First-principles data

[PBEsol] La1 Na1 O6 Zr2 (space group R3): bulk modulus = 138 GPa
[PBEsol] Mn1 Na2 Se4 Si1 (space group P-4), +1% biaxial (100) strain at constant perpendicular cell length: largest spin moment on one atom = 4.045 μB, energy relative to the unstrained cell = 0.738 meV/atom, mean in-plane stress, positive in tension = 0.634 GPa
[PBEsol] Ag1 Cu2 Li1 Se4 Zr1 (space group P-42m), shear strain of +3% between the [001] and [100] directions: calculated band gap = 1.3 eV
[vdW-DF3-opt1] Ga4 In1 P4 Sb1 (space group Imm2): calculated band gap = 0.0 eV
[HSE06+D3(BJ)] C52H46O4 (space group P-1), under 4 GPa pressure: calculated band gap = 2.4 eV
[r²SCAN] Mo4 Ti1 (space group C2/m), +2% equibiaxial strain in (010): volume = 16 Å³/atom
[TM] In1 Sb1 Se1 (space group Cm): calculated smallest direct gap = 1.419 eV
[PBEsol] F6 Mg1 V1 (space group R-3): net magnetic moment = 0.1 μB/atom